Simulation summary

a β-Sn3N4(0001) slab (t_film = 3.4 Å) was studied in PBEsol, where its surface energy equals 0.9 J/m².

The (10-10) surface of wurtzite AlN in P63mc (13.5 Å film) was studied in PBEsol (remark: doubtful: it includes the strain energy of another functional's geometry), where its surface energy equals 2.3 J/m².

Within PET-OMAD-S (machine-learned potential), an ordered Ge0.5Si0.5O2(010) slab in Pc (t_film = 14.1 Å) is found to have a surface energy of 1.5 J/m².

The (11-20) surface of Ni2AuInBi in P3m1 (6.5 Å film) was studied in SevenNet-0 (machine-learned potential), where its surface energy equals 0.8 J/m².

Within LDA, a Pt(110) slab in Fm-3m (t_film = 5.6 Å) (remark: doubtful: it includes the strain energy of another functional's geometry) is found to have a surface energy of 2.5 J/m². In the lab, Pt (Fm-3m) shows a mean surface energy of 2.28 J/m² (at the melting point).

Within PBEsol, a NiNbSi(110) slab in F-43m (t_film = 9.9 Å) is found to have a surface energy of 2.0 J/m².

a NiCoSi4(100) slab in Pmmn (t_film = 3.8 Å) was studied in LDA (remark: doubtful: it includes the strain energy of another functional's geometry), where its surface energy equals 1.9 J/m².

Within PBEsol, a rutile SnO2(100) slab (t_film = 11.9 Å) is found to have a surface energy of 1.3 J/m².

Within PBE, the (11-20) surface of InAlN2 in P3m1 (5.0 Å film) (remark: doubtful: it includes the strain energy of another functional's geometry) is found to have a surface energy of 1.6 J/m².

a BTaO4(110) slab in I4_1/amd (t_film = 8.8 Å) was studied in PET-OMAD-S (machine-learned potential), where its surface energy equals 1.7 J/m².

Within PBE, a GaPO4(110) slab in C222_1 (t_film = 9.7 Å) (remark: doubtful: it includes the strain energy of another functional's geometry) is found to have a surface energy of 0.6 J/m².

Within PET-OMat-S (machine-learned potential), a delta-TiN(001) slab (t_film = 8.5 Å) is found to have a surface energy of 1.1 J/m².

a w-BN(11-20) slab in P6_3mc (t_film = 10.2 Å) was studied in r2SCAN, where its surface energy equals 2.4 J/m².

a NiCoGeSi(010) slab in P2_1/m (t_film = 8.1 Å) was studied in SevenNet-0 (machine-learned potential), where its surface energy equals 1.4 J/m².

Within PBE, the (100) surface of Ti2CoNiSi2 in Pmn21 (5.5 Å film) is found to have a surface energy of 2.5 J/m².

Within r2SCAN, the (110) surface of B2 ScAl in Pm-3m (7.1 Å film) (remark: doubtful: it includes the strain energy of another functional's geometry) is found to have a surface energy of 1.4 J/m².

Within PET-OMAD-S (machine-learned potential), the (111) surface of Ru3Pt in Pm-3m (6.6 Å film) is found to have a surface energy of 2.3 J/m².

a Pt2Mo-type Ni2V(010) slab (t_film = 7.0 Å) was studied in PW91 (remark: doubtful: it includes the strain energy of another functional's geometry), where its surface energy equals 3.0 J/m².

Within PBE, a corundum-type V2O3(0001) slab (t_film = 7.2 Å) is found to have a surface energy of 1.4 J/m².

a HgP4(010) slab in P2_1/c (t_film = 7.8 Å) was studied in PBEsol, where its surface energy equals 0.7 J/m².

Within PBEsol, an Al2GaP3(010) slab in Imm2 (t_film = 11.6 Å) is found to have a surface energy of 1.0 J/m².

an AlZr2C MAX phase(11-20) slab in P6_3/mmc (t_film = 8.2 Å) was studied in PBE (remark: doubtful: it includes the strain energy of another functional's geometry), where its surface energy equals 2.1 J/m².

Within EAM (force field), a CuAl2(10-10) slab in P-3m1 (t_film = 7.4 Å) is found to have a surface energy of 1.3 J/m².

Within MS2, the (10-10) surface of wurtzite CdSe in P63mc (7.6 Å film) (remark: doubtful: it includes the strain energy of another functional's geometry) is found to have a surface energy of 0.3 J/m².

Within PET-OMAD-S (machine-learned potential), an ordered W0.5Mo0.5Si2(010) slab in Cmmm (t_film = 11.7 Å) is found to have a surface energy of 2.4 J/m².

a GaAu(001) slab in Pnma (t_film = 9.4 Å) was studied in PBEsol, where its surface energy equals 1.1 J/m².

Within PBE, a Zr4CN3(010) slab in C2/m (t_film = 8.1 Å) (remark: doubtful: it includes the strain energy of another functional's geometry) is found to have a surface energy of 2.9 J/m².

Within CHGNet 0.3.0+D3(BJ) (machine-learned potential), a Ga2Se3(0001) slab in P6_122 (t_film = 6.4 Å) is found to have a surface energy of 0.2 J/m².

an Al6P4SbAs(010) slab in Cm (t_film = 11.9 Å) was studied in PBEsol, where its surface energy equals 1.0 J/m².

Within SevenNet-l3i5 (machine-learned potential), an ordered Mg0.5Zn0.5O(10-10) slab in R-3m (t_film = 4.3 Å) is found to have a surface energy of 1.7 J/m².

The (11-20) surface of CdHgSeTe in P3m1 (6.8 Å film) was studied in r2SCAN+rVV10 (remark: doubtful: it includes the strain energy of another functional's geometry), where its surface energy equals 0.3 J/m².

Within r2SCAN, the (010) surface of NiAuSn8 in C222 (17.1 Å film) (remark: doubtful: it includes the strain energy of another functional's geometry) is found to have a surface energy of 0.4 J/m².